Calculated properties

| Formula | Symmetry | Functional | Calculated least direct gap [eV] |
|---|---|---|---|
| RbCoTiSe3 | P21/m | HSE06 | 0.94 |
| Na₃Mn₂InS₆ | P-1 | r2SCAN | 1.00 |